First-principles data

Q: What does hybrid DFT (HSE06) give for B on C's site next to B on C's site in 4H-SiC in P63mc (in its lowest form at each charge) (remark: a charge isn't stable at this strain; not checked against measurements)?
A: The change in defect formation energy at -1% strain under uniaxial stress along [100] for charge state +1, most favorable orientation, Fermi level at the VBM is -28 meV.